Calculated properties

Compound  Space group  Case  Theory  Remark  Result
Cu₂CdGeTeS₃  Cm, monoclinic  S-site F, 2a position (0.88, 0, 0.73), optimal growth conditions for forming this defect  r2SCAN with HSE06 band edges  -  defect formation energy with EF halfway between the VBM and CBM 1.12 eV
Cu₂ZrF₈  I222, orthorhombic  (011)-oriented surface, F-terminated, with CuF beneath, from the bulk band edges  HSE06  -  ionization potential 10.07 eV
zincblende magnesium monosulfide  -  S-site N  r2SCAN with HSE06 band edges  further charges may be stable  emission linewidth at 300 K for electron capture by the 0 charge state 0.56 eV
beta-trisilicon tetranitride  P6₃/m, hexagonal  native Si interstitial, at the allowed chemical potentials that minimize its formation energy  r2SCAN with HSE06 band edges  further charges may be stable  defect formation energy with EF halfway between the VBM and CBM 6.13 eV
β-SrGe(PO₄)₂  -  (100)-oriented surface, O-terminated, with O and P beneath, from the bulk band edges  HSE06  -  electron affinity (EA) 3.96 eV
CrPSe₃S  C2/m, monoclinic  (001)-oriented surface, terminated by 2 Se, with Se beneath  r2SCAN+rVV10  -  γ_surf 0.15 J/m2
PrRhIn₅  P4/mmm, tetragonal  dilute Mn impurity  r2SCAN  it replaces Rh; with a chemical potential of -1.67 eV for the replaced atom  solution enthalpy referenced to the pure solute element 0.04 eV
Ba2MgH6  P-3m1  (0001) surface, ending in Ba over 3 H  r2SCAN  -  surface relaxation Δz of the outer Ba atoms (relative to the slab center, outward positive) -0.12 angstrom
SrZnTi₂O₆  C2/c, monoclinic  (010)-oriented surface, Zn-terminated, with 2 O and Sr beneath, from the bulk band edges  HSE06  -  ionization potential 6.80 eV
HfGeTe  P4/nmm, tetragonal  (001)-oriented surface, Te-terminated, with Hf beneath  r2SCAN  -  work of cleavage 7.8 meV/Å^2; mean tensile surface stress (τ11 + τ22)/2 0.1 N/m
stannite copper cadmium germanium selenide  -  Cd-site Li, at the allowed chemical potentials that minimize its formation energy  r2SCAN with HSE06 band edges  -  formation energy (charge 0, Fermi level at VBM) 0.63 eV; formation energy (charge -1, Fermi level at VBM) 0.68 eV
2H-moly disulfide  -  Se–vacancy defect pair (Se_S–V_S)  HSE06  -  binding energy Eb ((Se_S-V_S)× from Se_S× + V_S×, isolated defects minus complex) 0.02 eV
double perovskite tricalcium tungstate  -  O-site F, atomic position 4e: 0.26, 0.73, 0.43  r2SCAN with HSE06 band edges  further charges may be stable  number of unpaired spins in charge state +1 0.00; number of unpaired spins in charge state 0 1
Si2N2O  Cmc21  vacancy of O next to interstitial H  r2SCAN  v_O–H_i(+3) is lower with its parts further apart  metastable (2+/3+) triple donor level above the valence band -0.14 eV
Ba₃ScB₉O₁₈  P6₃/m, hexagonal  -  r2SCAN  -  volume per atom 11.8 A^3/atom
NiVO₃  P1̄, triclinic  (010)-oriented surface, O-terminated, with Ni beneath  r2SCAN+U  -  γ_surf 1.30 J/m2
ZnAl2S4  Fd-3m  S on Zn's site  r2SCAN with HSE06 band edges  -  ZPL (h⁺ capture at q = -1) 2.09 eV; Franck–Condon shift for hole capture at charge -1 1.00 eV; mean energy of the phonons coupled to hole capture by a centre of charge -1 22 meV; lower bound on the HR factor for hole capture at charge -1 46.2; classical barrier ΔEb for non-radiative hole capture in the -1 charge state 0.30 eV; peak photon energy emitted if hole capture by the -1 charge state is radiative 1.09 eV
MgAl₂TiO₆  R3, rhombohedral  Ti-site Ga, at the allowed chemical potentials that minimize its formation energy  r2SCAN with HSE06 band edges  further charges may be stable  formation energy (charge +1, Fermi level at VBM) 1.93 eV; formation energy (charge 0, Fermi level at VBM) 1.55 eV; formation energy (charge -1, Fermi level at VBM) 3.05 eV
ordered Hg₀.₂₅Zn₀.₇₅Se  Pmn2₁, orthorhombic  (010)-oriented surface, HgZnSe-terminated, with Se beneath  r2SCAN+rVV10  -  surface relaxation Δz of the outer Zn atoms (relative to the slab center, outward positive) -0.61 angstrom; surface relaxation Δz of the outer Hg atoms (relative to the slab center, outward positive) -0.54 angstrom; surface relaxation Δz of the outer Se atoms (relative to the slab center, outward positive) 0.18 angstrom
Ba7SrTi8O24  I4mm  neutral Sr vacancy, Sr-rich  r2SCAN  -  unrelaxed E_form 10.59 eV; total magnetic moment change ΔM 1.9 μ_B
CsCl-type YbPd  -  (100)-oriented surface, terminated by half a layer of Pd, with Yb beneath  r2SCAN  -  mean tensile surface stress (τ11 + τ22)/2 -0.8 N/m
AlB2-type molybdenum diboride  -  (0001)-oriented surface, terminated by half a layer of Mo, with 2 B beneath  r2SCAN  -  surface relaxation Δz of the outer Mo atoms (relative to the slab center, outward positive) -0.48 angstrom
YPd₂Sn  Fm3̄m, cubic  (111)-oriented surface, terminated by half a layer of Sn, with Pd beneath  r2SCAN  -  γ_surf 1.25 J/m2
wurtzite indium monophosphide  P6₃mc, hexagonal  native In interstitial  r2SCAN+rVV10 with HSE06 band edges  -  zero-phonon line for electron capture in charge state +2 1.23 eV; Franck–Condon shift for electron capture at charge +2 0.12 eV; ⟨ħω⟩ (e⁻ capture, initial q = +2) 31 meV; lower bound on the Huang–Rhys factor S for electron capture in charge state +2 4.0; configuration-coordinate crossing-point barrier for electron capture by the +2 charge state 2.45 eV; luminescence band maximum for radiative capture of an electron by the defect with charge +2 1.10 eV